First-principles data

Mn2Fe2N (manganese iron nitride) (P4/mmm) was studied in PBEsol+SOC, where its net moment equals 2.1 μB/atom.
intermetallic TaAg2In (P4mm) was studied in LDA, where its density of states within about 0.2 eV of the Fermi level equals 0.372 states/eV per atom and its mean Fermi velocity equals 5.791 10⁵ m/s.
AgPN2 (I-42d) (pressurized to 4 GPa) was studied in PBEsol (remark: without LO-TO splitting), where its top optical phonon equals 1080 cm-1.
Within HSE06, LiCa2AgBr6 (lithium calcium silver bromide) (R3) (under uniaxial strain of +3% in the [1-100] direction) is found to have a mean transverse strain of -1.051 %.
Sn3HgPb2S6 (P-31m) was studied in LDA, where its volume equals 24 Å³/atom.
intermetallic SrTi2Pt2 (I4/mmm) (at the lattice parameters of SrZr2Pt2) was studied in HSE06, where its calculated band gap equals 0.0 eV.
At2I (C2) was studied in r2SCAN+D3(BJ), where its bulk modulus equals 11 GPa.
Mn2B2Si (Cmmm) was studied in r2SCAN, where its longest distance from Si to its first shell of neighbours equals 2.193 Å.